First-principles data

TiO$_2$-terminated tetragonal SrTiO$_3$ (001), bare before modification, with 2.5 O/nm² substituted by 2 F each, reaction O(surface) + 2 HF(g) → 2 F(surface) + H2O(g), 1.21 nm² cell / rev-vdW-DF2//r2SCAN+rVV10 (remark: not checked against measurements) / mean reaction energy (from zero up to this coverage): -2.29 eV / mean reaction energy (from 0.8 per nm² up to this coverage): -2.27 eV
initially clean Si(100)-p(2×2) with buckled dimers after adsorption of 1.7 I atoms per nm², reaction I(g) → I(surface), 1.18 nm² cell / rev-vdW-DF2//r2SCAN+rVV10 (remark: r2SCAN+rVV10 missed its lab check on metals) / mean reaction energy (from zero up to this coverage): -2.98 eV
InP (110) surface, bare before adsorption, with 8.2 × 10¹⁴ O atoms/cm² adsorbed, reaction H2O(g) → O(surface) + H2(g), 1.47 nm² cell / rev-vdW-DF2//r2SCAN+rVV10 (remark: r2SCAN+rVV10 missed its lab check on metals; a rebuilt layer, which a real surface needn't reach) / mean reaction energy (from zero up to this coverage): -0.57 eV
Ge(100)-(2×1), with one H on each dimer atom, after replacing 6.3 H per nm² by Br, reaction H(surface) + 1/2 Br2(g) → Br(surface) + 1/2 H2(g), 1.28 nm² cell / r2SCAN+rVV10 (remark: this method missed its lab check on metals) / mean reaction energy (from zero up to this coverage): -1.33 eV
tungsten (110) surface, bare before adsorption, with 4.7 × 10¹⁴ N atoms/cm² adsorbed, reaction N(g) → N(surface), 0.85 nm² cell / r2SCAN+rVV10 (remark: this method missed its lab check) / mean reaction energy (from zero up to this coverage): -6.97 eV
initially bare Nb(110), after adsorbing 6.5 Br per nm², reaction HBr(g) → Br(surface) + 1/2 H2(g), 0.92 nm² cell / RPBE//r2SCAN+rVV10 (remark: r2SCAN+rVV10 missed its lab check) / mean reaction energy (from zero up to this coverage): -2.08 eV
initially bare Rh(100), after adsorbing 7.0 Br per nm², reaction Br(g) → Br(surface), 1.15 nm² cell / r2SCAN+rVV10 (remark: this method missed its lab check; its electronic state is in doubt; r2SCAN+rVV10's magnetism here may be an artefact) / mean reaction energy (from zero up to this coverage): -3.58 eV
initially bare ZrN(100), after adsorbing 4.8 I per nm², reaction HI(g) → I(surface) + 1/2 H2(g), 0.84 nm² cell / r2SCAN+rVV10 (remark: not checked against measurements) / mean reaction energy (from zero up to this coverage): -2.46 eV
1L-MoS$_2$ after adsorption of 2.9 H/nm², reaction H(g) → H(surface), 1.40 nm² cell / rev-vdW-DF2//r2SCAN+rVV10 (remark: not checked against measurements; a rebuilt layer, which a real surface needn't reach) / mean reaction energy (from zero up to this coverage): -1.35 eV
diamond(111), with one H on each top C atom, after adsorbing 9.1 O per nm², reaction H2O(g) → O(surface) + H2(g), 0.88 nm² cell / RPA@PBEsol//r2SCAN+rVV10 (remark: r2SCAN+rVV10 missed its lab check on metals) / mean reaction energy (from zero up to this coverage): 0.72 eV
F-substituted (4.1 N per nm², 3 F per N removed) GaN(10$\bar{1}$0) with one F atop each top Ga and one H atop each top N, reaction N(surface) + 3 HF(g) → 3 F(surface) + NH3(g), 0.99 nm² cell / r2SCAN+rVV10 (remark: not checked against measurements) / mean reaction energy (from zero up to this coverage): -1.78 eV / mean reaction energy (from 3.0 per nm² up to this coverage): -1.78 eV
aluminum (100) surface, bare before adsorption, with 3.1 × 10¹⁴ N atoms/cm² adsorbed, reaction 1/2 N2(g) → N(surface), 1.27 nm² cell / r2SCAN+rVV10 (remark: this method missed its lab check; a rebuilt layer, which a real surface needn't reach) / mean reaction energy (from zero up to this coverage): -1.71 eV / mean reaction energy (from 0.8 per nm² up to this coverage): -1.88 eV